Computed values

| Compound | Symmetry | Case | Functional | Remark | Result |
|---|---|---|---|---|---|
| Ga6PtHf | R-3m | Ta_Hf, 25% Ta substitution | DFT-LDA | - | average DOS within approximately ±0.4 eV of the Fermi level 0.321 states/eV per atom |
| KAsF6 | C2/m | (010) surface, 7.7 Å film | HISS | - | ionization potential (IP) 12.49 eV |
| CrIrAl2 | Fm-3m | (110) surface, 6.4 Å film | HSE06 hybrid DFT | doubtful: it includes the strain energy of another functional's geometry | surface energy σ 1.76 J m-2 |
| Ga7As5Sb2 | Imm2 | neutral Sb-on-As antisite (site 3 of 3), 28-atom cell | HISS | - | calculated largest eigenvalue gap in the neighborhood of the Fermi level 1.060 eV; calculated highest occupied to lowest unoccupied eigenvalue gap 1.060 eV |
| Ga2In2P3As | Cm | (010) surface, t_film = 6.0 Å | HSE06 hybrid DFT | - | ionization potential (IP) 5.90 eV |
| VPt2Pd | P4/mmm | neutral Pd vacancy, 32-atom cell, from the pure elements | r2SCAN meta-GGA | - | defect formation enthalpy ΔHf 1.62 eV |
| Cs2InCrI6 | Fm-3m | (110) surface, 8.3 Å film | HSE06 hybrid DFT | not the ground state | average nearest-neighbor distance 3.027 angstrom; slab thickness d between the centres of the outermost atoms 7.542 angstrom; shortest interatomic distance 2.688 angstrom |
| Sn4Ir4Ca3 | I-42m | Cd_Sn, 1 out of 12 | r2SCAN meta-GGA | - | substitutional energy 1.30 eV |